DFT results

## α-cristobalite SiO₂(101) surface with 4.9 single silanol groups per nm², C atom (in C4H11O2Si; bonded to 3 H and C; one of 2 alike) of the adsorbed product of the step O-Si(OEt)3* → O-SiH(OEt)2* + MeCH=O (earlier: Si(OEt)4 binds at O-H and loses OEt as EtOH), adsorbate coverage of 0.61 per nm²
r2SCAN ΔSCF on r2SCAN+rVV10 geometries results
remark: its lab check passed, but had no case like this; the product may have lower forms
core-level C 1s binding energy (from the vacuum level of the adsorbate-free surface, calibrated to one measured line): 290.57 eV

## H-terminated Si(111) (one H per surface Si atom), etch step H2O2(g) → H2O (near the surface, with no covalent bond to it) + O (on a further Si), with the surface's Si-Si parted, and Si-H formed (the first reaction of H2O2 near the Si-Si back bond of (*Si)3Si(OH)), 1.15 nm² slab model
transition-state theory on HSE06-D3(BJ)//r2SCAN+rVV10 results
remark: r2SCAN+rVV10 missed its lab check on barriers; another bond may react more easily
log10 of the rate of crossing the barrier in s⁻¹ (from the gas at 1 Torr, per free site, 25 °C): -12.7
log10 of the rate of crossing the barrier in s⁻¹ (from the gas at 1 Torr, per free site, 250 °C): -6.5
log10 of the rate of crossing the barrier in s⁻¹ (from the gas at 1 Torr, per free site, 600 °C): -3.0
log10 of the rate constant of crossing the barrier in s⁻¹ (from the adsorbed state, 25 °C): -7.7
log10 of the rate constant of crossing the barrier in s⁻¹ (from the adsorbed state, 250 °C): 0.9
log10 of the rate constant of crossing the barrier in s⁻¹ (from the adsorbed state, 600 °C): 5.6

## amorphous InGaZnO4 of low density (5.53 g/cm³), Ga atom (bonded to 4 O; 3.05 Å from the defect) at an O vacancy with one H 4.3 Å away (charge +1; as H on metal; the missing O was bonded to 3 Ga and 1 Zn; the metals nearest to the vacant site are Ga at 2.1 Å, Zn at 2.2 Å, Ga at 2.4 Å, Ga at 2.5 Å and Ga at 3.1 Å)
r²SCAN results
remark: such values missed their lab check; a learned potential made the glass; the structure isn't a minimum in HSE06
quadrupole coupling C_Q of ⁷¹Ga: 14.5 MHz
field-gradient asymmetry η: 0.49

## reaction Rh(CH2CHCHCH2)(Cp)* + O* → Rh(CH2CHCHCH)(Cp)* + OH* on Rh(100)
rev-vdW-DF2 results
C-H distance in the transition state (breaking bond): 1.34 Å
H-O distance in the transition state (forming bond): 1.27 Å
magnitude of the transition state's imaginary frequency (rigid slab): 1423 cm-1
net Bader charge on the adsorbate in the transition state: -0.96 e
zero-point correction to the forward barrier: -0.18 eV

## single rhodium atom supported on bare m-HfO₂(1̄11)
rev-vdW-DF2 results
remark: the same calculation in r2SCAN+rVV10 missed its lab check on metal adatoms; the adatom is only metastable, as it can enter the surface; the adatom is metastable, as it's lower once it enters or rearranges the surface
adsorption energy from the free atom (negative if bound): -3.003 eV

## Si2N2O (Cmc21), Al on Si's site next to B on Si's site, charge +1, spin 3/2, about C1 symmetry, nucleus: B with 1 O at 1.43 Å and 3 N at 1.54 to 1.66 Å, part of the defect, 1.59 Å from the atom with the most spin
PBEsol on HSE06 geometries results
isotropic ¹¹B hyperfine coupling a: -8.35 MHz
axial ¹¹B hyperfine coupling b (A∥ = a + 2b): 0.45 MHz
net spin on the atom (in its Voronoi cell): -0.014 electrons

## 4H-SiC (P6₃mc), pair made of a silicon-site vacancy and carbon-site boron, Si_h–C_k site pair, total magnetization 2 μ_B (q = -1) and 1 μ_B (q = -2)
HSE results
remark: the same atoms are lower as another defect
mass-weighted displacement ΔQ between the charge states (-1/-2): 0.81 amu^½ Å
largest displacement of an atom between the charge states (-1/-2): 0.06 Å

## individual Nb atom on the (101̄0) surface of Ru
transition-state theory on r2SCAN+rVV10 with PBEsol's prefactor results
remark: this method missed its lab check on barriers; the slab's magnetism may be an artefact
rate per path of hopping in the second easiest direction (25 °C): 2.2e-10 s⁻¹
rate per path of hopping in the second easiest direction (100 °C): 5.5e-06 s⁻¹
rate per path of hopping in the second easiest direction (250 °C): 0.55 s⁻¹
rate per path of hopping in the second easiest direction (400 °C): 330 s⁻¹

## α-Al2O3 (R-3c), C on O's site next to Y on Al's site, charge 0, spin 1, about C1 symmetry, nucleus: Al with 5 O at 1.85 to 2.03 Å and 1 C at 1.93 Å, 1.93 Å from the atom with the most spin
PBEsol on HSE06 geometries results
quadrupole coupling eQVzz/h of ²⁷Al: -11.7 MHz
net spin on the atom (in its Voronoi cell): 0.013 electrons

## N₂ on the (110) surface of molybdenum precovered with 8.9 chlorine atoms per nm², lateral cell area: 1.12 nm²
RPBE//rev-vdW-DF2 results
remark: the same calculation in rev-vdW-DF2 missed its lab check on clean surfaces; it binds differently on the clean surface
change in adsorption energy from the clean surface (positive if weaker): 0.84 eV

## reaction Co(iPr-dad)2(g) + 2 SiCl4(g) + 2 H2(g) → CoSi2(s) + 6 C2H4(g) + 4 HCN(g) + 8 HCl(g), iPr-dad: 1,4-diisopropyl-1,4-diazabutadiene
ωB97M-V with measured sublimation enthalpies and rev-vdW-DF2's formation energy of the solid results
remark: this method missed its lab check
reaction enthalpy at 298 K: 13.80 eV

## Ni2Si (Pnma), Sn migration by the interstitial mechanism, axes b < a < c
optB86b-vdW on r2SCAN geometries results
remark: not checked against measurements; the whole cell distorts, so it may depend on the cell's size
migration barrier (along [010]): 1.86 eV
migration barrier (within the (001) plane): 1.99 eV
migration barrier (in all three dimensions): 2.15 eV
solution energy at the highest saddle (against bulk Sn): 6.77 eV